First-principles data

DFT-r2SCAN predicts that Y4SiS3 (space group Pm-3m) has a Fermi-level DOS projected onto Y 4d orbitals (per eV per Y atom) of 0.49, a Fermi-level DOS projected onto Si 3p orbitals (per eV per Si atom) of 0.14 and a Fermi-level DOS projected onto S 3p orbitals (per eV per S atom) of 0.060.